DFT results

| Compound | Space group | Method | Remark | ΔE relative to I4mm [meV atom⁻¹] |
|---|---|---|---|---|
| SnP | P-3m1 | PET-OMAD-S (machine-learned potential) | - | 50.53 |
| rhombohedral PZT 50/50 | R3m, no. 160 | r2SCAN | doubtful: it includes the strain energy of another functional's geometry | -0.58 |